DFT results

ScSiGeNbO8 in I-4m2 was studied in r2SCAN, where its electron effective mass equals 2.49 electron masses.